TaNb4Se4 [I4/m] | PET-MAD-S 1.6 (machine-learned potential) | ΔHf -0.8 eV per atom
CoCu3In6 [P3m1] | BEEF-vdW (remark: doubtful: it includes the strain energy of another functional's geometry) | ΔHf 0.1 eV per atom
Ba₅Sr₄Mg [#123] | r²SCAN+SOC (remark: doubtful: it includes the strain energy of another functional's geometry) | ΔHf 0.0 eV per atom
YSc2Ir3 [P4/mmm] | DFT-r2SCAN | ΔHf -1.0 eV per atom
Zr₃RuO [#63] | DFT-HSE06 (remark: doubtful: it includes the strain energy of another functional's geometry) | ΔHf -1.4 eV per atom
CaPb₂O₅ [#2] | DFT-PBEsol | ΔHf -1.5 eV per atom
Y₆AsS₅ [#12] | DFT (LDA) (remark: doubtful: it includes the strain energy of another functional's geometry) | ΔHf -2.2 eV per atom
CaBiS₂Br [#12] | r²SCAN-L (remark: doubtful: it includes the strain energy of another functional's geometry) | ΔHf -1.4 eV per atom
BaAu₂P₄ [#70] | DFT (LDA) (remark: doubtful: it includes the strain energy of another functional's geometry) | ΔHf -0.4 eV per atom
SrNiGe2 [R-3m] | MACE-MPA-0 (machine-learned potential) | ΔHf -0.5 eV per atom
Ir₂ZnGa [#123] | vdW-DF-C09 (remark: doubtful: it includes the strain energy of another functional's geometry) | ΔHf -0.3 eV per atom
Zr₅Fe₄Rh [#123] | DFT-r2SCAN | ΔHf -0.2 eV per atom
Ta₅Pd [#65] | PET-MAD-S 1.6 (machine-learned potential) | ΔHf -0.1 eV per atom
Zn₂CuAg₁₂ [#71] | r²SCAN+rVV10 (remark: doubtful: it includes the strain energy of another functional's geometry) | ΔHf 0.0 eV per atom
Pd2Bi [Cmc21] | DFT-PBEsol | ΔHf -0.2 eV per atom
Sb3TeSe [P2/m] | SG4 | ΔHf -0.1 eV per atom